Calculated properties

* CuGeON (space group Pmc21): r2SCAN+rVV10 cell volume per atom 13 Å³/atom
* Ga2SiTe (space group P-4m2), temperature: 300: Boltzmann equation in r2SCAN κ_l,avg (300 K, phonon BTE, r2SCAN) 16.61 W/(m K), lowest directional κ_L at 300 K (r2SCAN, phonon BTE) 12.34 W/(m K), r2SCAN Boltzmann-transport lattice thermal conductivity anisotropy (highest/lowest direction) at 300 K 1.52, average phonon broadening relative to mode frequency at 300 K from the BTE with the r2SCAN functional 0.71 %, fractional contribution of intermode tunnelling to κ_ph at T = 300 K from the phonon Boltzmann equation in r2SCAN 0.21 %
* stannite-type Cu2ZnSiTe4: HSE calculated minimum direct band gap 1.16 eV [observed: band gap 1.47 eV (tetragonal)]
* HZO(001) slab (space group P21/c): r2SCAN+rVV10 surface energy 1.7 J/m^2